1. La2Ni2Ag (Immm): r²SCAN+rVV10 shear modulus 15 GPa, Young's modulus 41 GPa
2. Cs24Cr7O24(AsO4) (P1, triclinic): DFT (r2SCAN) shear modulus 13 GPa, Young's modulus 34 GPa
3. NiC4O4 (Pa-3): r²SCAN+rVV10 shear modulus 5 GPa, Young's modulus 14 GPa
4. ScPuO4 (R-3m, rhombohedral): DFT (r2SCAN) shear modulus 86 GPa, Young's modulus 227 GPa
5. Ni4CuZn3 (I4/mmm): DFT (r2SCAN) shear modulus 58 GPa, Young's modulus 156 GPa
6. Sr7Mn4GeSb4O24 (P1, triclinic): DFT (r2SCAN) shear modulus 75 GPa, Young's modulus 189 GPa
7. NaBa2O (Cmme, orthorhombic): r²SCAN+rVV10 shear modulus 5 GPa, Young's modulus 14 GPa
8. KGdPdO3 (C2/m, monoclinic): DFT (r2SCAN) shear modulus 48 GPa, Young's modulus 121 GPa
9. Ti2V2Co (I4/mmm): r²SCAN+rVV10 shear modulus 65 GPa, Young's modulus 173 GPa
10. Ti7Al24Sb (P4/mmm, tetragonal): DFT (r2SCAN) shear modulus 84 GPa, Young's modulus 199 GPa
11. InSb2S4I (C2/m, monoclinic): DFT (r2SCAN) shear modulus 17 GPa, Young's modulus 42 GPa
12. Fe2GeO5 (P-1, triclinic): r²SCAN+U shear modulus 75 GPa, Young's modulus 191 GPa
13. HfZr3N2 (P-3m1, trigonal): DFT-PBEsol shear modulus 49 GPa, Young's modulus 132 GPa
14. MgHf2N3 (Pnma, orthorhombic): DFT (r2SCAN) shear modulus 183 GPa, Young's modulus 440 GPa
15. In3Se2S2 (C2/m, monoclinic): DFT (r2SCAN) shear modulus 14 GPa, Young's modulus 38 GPa
16. Ta2N (P-3m1): DFT (r2SCAN) shear modulus 119 GPa, Young's modulus 314 GPa [measured: Ta2N (P63/mmc): Young's modulus 350 GPa (as-sputtered, less dense than annealed film, on sapphire, nanoindentation)]
17. Fe3ZrO8 (Immm, orthorhombic): DFT (r2SCAN) shear modulus 69 GPa, Young's modulus 180 GPa
18. Ca3Ga3N5 (P-1, triclinic): r²SCAN+rVV10 shear modulus 53 GPa, Young's modulus 137 GPa
19. CdC6H6O6N2·5H2O (C2/c, monoclinic): r²SCAN+rVV10 shear modulus 10 GPa, Young's modulus 26 GPa
20. TbSnGe (Cmcm, orthorhombic): DFT (r2SCAN) shear modulus 45 GPa, Young's modulus 112 GPa
21. α-hafnium oxyphosphate: r²SCAN+rVV10 shear modulus 56 GPa, Young's modulus 138 GPa
22. K3BrCl2 (P-3m1): DFT (r2SCAN) shear modulus 10 GPa, Young's modulus 25 GPa
23. SrMg2Ga2N4 (Cm, monoclinic): DFT (r2SCAN) shear modulus 74 GPa, Young's modulus 187 GPa
24. Zn2BeSe3 (I-4m2): r²SCAN+rVV10 shear modulus 36 GPa, Young's modulus 93 GPa